DFT results

amorphous oxide with a metal composition of In:Ga:Zn = 2:1:3, O atom (bonded to 1 In and 3 Zn at 1.95 to 2.16 Å), sample 5, generated by quenching, no defect introduced | LAK on r2SCAN geometries (remark: such values missed their lab check; a learned potential made the glass) | ¹⁷O QCC (C_Q) 2.40 MHz
the reaction (CH3)2NNH2* → N(CH3)2* + NH2* on Ir(111) precovered with 1.9 (Cp) per nm², 1.61 nm² cell | rev-vdW-DF2 (remark: this method missed its lab check on clean surfaces' barriers; the layer has a lower arrangement that the search missed; the clean surface's cell may differ in width) | transition-state destabilisation relative to the clean surface, both energies referenced to the gas (positive = less stable) 0.53 eV
ZnO (P6_3mc, hexagonal), Zn-site Cd at an a-type TED, Burgers vector 1/3⟨11-20⟩, line along [0001], glide plane (1-100), core structure: 8 ring, one defect per 10.4 Å of line | r2SCAN | nearest-neighbour distance of Cd in the bulk, charge state 0 2.16 angstrom | Lowdin charge of Cd, bulk defect in charge state 0 1.44 e | ΔV_rel (bulk, q = 0) 7.5 Å3
amorphous In-Ga-Zn oxide (In:Ga:Zn = 1:4:1), In atom (neighbours O at 2.07, 2.17, 2.27, 2.32 and 2.46 Å; H at 1.75 Å; nearest metal Ga at 2.98 Å; 1.75 Å from the defect) at interstitial H (charge -1; as H on metal; nearest metals In at 1.7 Å, Ga at 2.6 Å, In at 2.7 Å, Ga at 2.8 Å and Zn at 2.8 Å) | r2SCAN (remark: such values missed their lab check, which had only other elements; a learned potential made the glass; usually not the lowest form at this charge) | ¹¹⁵In quadrupolar coupling constant C_Q -281 MHz | quadrupolar asymmetry parameter ηQ 0.87
a free-standing (-201) film of 6 cation layers cut from θ (C2/m) Al2O3, indexed on a 11.8 × 2.9 × 5.6 Å cell, 2×1 cell, with 2 H2O taken up on each face per 41 Å² cell | one-shot HSE06 on r2SCAN+rVV10 orbitals and geometries (remark: not checked against measurements; sensitive to the arrangement of H) | IE shift vs. bare film (from bulk Ev, avg. of both faces) -0.22 eV
indium zinc oxide (amorphous, 1 In per 3 Zn), O atom (bonded to 4 Zn; 2.95 Å from the defect) at an O vacancy holding one H (charge -1; as H on metal; the missing O was bonded to 2 In and 2 Zn; nearest metals Zn at 1.9 Å, In at 1.9 Å, Zn at 2.1 Å, In at 2.4 Å and Zn at 2.7 Å) | LAK on r2SCAN geometries (remark: such values missed their lab check; a learned potential made the glass; it may ionize in a larger cell; metals trap two of the electrons, and in HSE06 such forms are almost never as stable as charge +1) | ¹⁷O QCC (C_Q) 2.45 MHz
indium gallium oxide (amorphous, 1 In per 5 Ga), O atom (bonded to 3 Ga at 1.88 to 1.94 Å), sample 7, generated by quenching, no defect introduced | r2SCAN with semicore states (remark: such values missed their lab check; a learned potential made the glass) | ¹⁷O QCC (C_Q) 4.87 MHz
initially adsorbate-free Mo(110) slab with Br added at an areal density of 4.8 nm⁻², recoil ejection of MoBr from the surface, 9.63 eV outward recoil normal to the surface applied to all of MoBr including shared ligands, one trajectory, 10 Mo-Mo and 2 Br-Mo bonds to the surface, Mo 2.13 Å below the highest atom, A = 0.84 nm², T = 0 K | r2SCAN molecular dynamics | spin magnetic moment within the atom-centered spheres of the MoBr at 16.52 fs into the trajectory 0.00 μB | spin magnetic moment within the atom-centered spheres of the MoBr at 34.82 fs into the trajectory 0.00 μB | spin magnetic moment within the atom-centered spheres of the MoBr at 55.21 fs into the trajectory 2.59 μB | spin magnetic moment within the atom-centered spheres of the MoBr at 74.14 fs into the trajectory 3.16 μB | spin magnetic moment within the atom-centered spheres of the MoBr at 103.08 fs into the trajectory 3.51 μB | spin magnetic moment within the atom-centered spheres of the MoBr at 132.84 fs into the trajectory 3.75 μB
indium gallium zinc oxide (P2/m), substitutional Tc on the Ga site, Ga and Zn ordered in rows, charge +1, spin 3/2, about Cs symmetry, nucleus: Ga with 4 O at 1.88 to 1.91 Å, 3.2 Å from the atom with the most spin | HSE06 (remark: the isotropic part lacks core polarization) | A_iso(⁶⁹Ga) 31.7 MHz | dipolar hyperfine coupling T(⁶⁹Ga) (A∥ = A_iso + 2T) 1.48 MHz
a regular Si-O bond near the interface of Si4O5N2 on Si(001), 1.4 Å into the amorphous Si4O5N2 from interface 1, total charge 0, reaction: among the atoms of Si-O + HF, a step that breaks F-H and forms Si-F and O-H | r2SCAN (remark: one path at one site in one model; a more direct path may be much lower; not checked against measurements) | ETS − EIS 1.73 eV | Ea,rev 1.23 eV
second intermediate in the aqueous cleavage of the Si-O bond of SiF3-OTi(OH)3 (a cluster model of a silicate of Ti) by acid hydrolysis with H3O⁺, 3 further explicit waters, etchant at 1 mol/L, associative path; at this point: adduct | ωB97M-V/SMD//B3LYP-D4 | Si-O WBO (bond to leaving group) 0.63 | IAO charge on the central Si atom 2.00 e | IAO charge q(O) of the leaving atom -0.76 e
amorphous In-Ga oxide (In:Ga = 1:2), Ga atom (with a share of the trapped electrons; neighbours O at 1.85, 1.88 and 1.88 Å; nearest metal In at 2.54 Å; 2.83 Å from the defect) at an O vacancy holding one H (charge -1; as H on metal; the missing O was bonded to 3 In and 1 Ga; nearest metals Ga at 1.8 Å, In at 2.2 Å, In at 2.4 Å, In at 2.7 Å and Ga at 2.8 Å) | LAK on r2SCAN geometries (remark: such values missed their lab check; a learned potential made the glass; metals trap two of the electrons, and in HSE06 such forms are almost never as stable as charge +1; includes a lasting rearrangement of the glass) | nuclear quadrupole coupling constant C_Q of ⁷¹Ga -14.8 MHz | quadrupolar asymmetry parameter ηQ 0.60